Calculated properties

transition-state theory on r2SCAN+rVV10 gives one CH4 molecule in amorphous Si4O5N2 (at one cell's bottleneck, in a ring of 8 Si, 3 N and 5 O atoms, centred 1.9 Å from the nearest atom of the undisturbed glass, closest contact H to O 2.10 Å) (remark: not checked against measurements; a learned potential made the glass; uncertain by an order of magnitude or more; a real film may be far more permeable) a cell-specific log10 permeability (mol/(m s Pa), dilute gas, T = 25 °C) of -44.8, a cell-specific log10 permeability (mol/(m s Pa), dilute gas, T = 200 °C) of -33.9, a cell-specific log10 permeability (mol/(m s Pa), dilute gas, T = 400 °C) of -28.4 and a cell-specific log10 permeability (mol/(m s Pa), dilute gas, T = 900 °C) of -22.6.

PW6B95-D3(BJ)//ωB97X-D3(BJ) predicts that the gas-phase reaction HfCl4 + cyclo[NHSiH2NHSiH2] → Hf(NHSiH2NHSiH2Cl)Cl3 (second reactant: a molecular model of a silazane ring of two Si; surface modeled: silicon nitride) (remark: not checked against measurements; a structure keeps a stray imaginary mode) has a singlet TS enthalpy relative to isolated reactants (T = 298 K) of -23.3 kJ mol⁻¹.

r2SCAN+rVV10//rev-vdW-DF2 gives Ta(CH3O)3(NH3)* → Ta(CH3O)3(NH2)* + H* on the N-terminated ε-TaN(10-11) surface (remark: this method puts whole depositions too far uphill) an energy of reaction with all species adsorbed separately of -1.83 eV.

harmonic transition-state theory on RPBE//rev-vdW-DF2 gives the splitting of surface-bound CH3NCH2 into surface-bound CH3NCH and one hydrogen adatom on the (001) face of beta-Mo2N terminated by molybdenum and nitrogen a 200 °C forward rate constant, log10(k/s⁻¹) of 9.9, a 300 °C forward rate constant, log10(k/s⁻¹) of 10.5, a 400 °C forward rate constant, log10(k/s⁻¹) of 10.9, a log10 k_b (s⁻¹ per site, unit coverages) at 300 °C of 8.9 and a log10 of the fraction of gas-phase collisions with the surface that lead to reaction at 300 °C of 0.0.